K3AlF6 (Fm-3m) was studied in r2SCAN, where its electron density of states mass equals 0.56 m_e, its effective density of conduction states at 300 K equals 1e+19 per cm³, its distance to the next conduction band equals 2.66 eV, its hole mass equals 9.3 m_e, its hole density of states mass equals 25 m_e and its effective density of valence states at 300 K equals 3.1e+21 per cm³.
Within r2SCAN, I4 K2 Mo1 O14 (C2/c) is found to have a hole mass (at 11° from a) of 2.5 m_e, a hole mass (at 11° from the normal to the ab plane) of 7.2 m_e and a hole mass (along b) of 14 m_e.
Within r2SCAN, Rh5Ir4Cu (P4/mmm) is found to have an interband ε2 (3 eV) of 16 and an interband ε2 (5 eV) of 4.4.
Within r2SCAN, Ag2ZnGa3 (C2/m) is found to have a formation energy of 0.1 eV/atom.
Cu1 Rh5 Zn4 (P4/mmm) was studied in r2SCAN, where its calculated band gap equals 0.0 eV.
Y3Sc (Pmm2) was studied in r2SCAN, where its colour CIELAB (L*) equals 78, its colour CIELAB (a*) equals 2, its colour CIELAB (b*) equals -3 and its colour CIELAB (C*) equals 4.
Ba2 F6 Mg1 (P-3m1) was studied in r²SCAN shifted to the HSE06 gap, where its onset of direct absorption at 1 per μm equals 9.87 eV, its calculated onset above band gap equals 0.30 eV, its onset of direct absorption at 10 per μm equals 10.07 eV, its direct absorption at 589 nm equals 0.00 per μm and its efficiency of an ideal solar cell 0.5 μm thick by direct absorption equals 0.0 %.
Within r2SCAN, In1 Rh2 U2 (P4/mbm) is found to have a states at the Fermi level of 0.92 per eV per atom.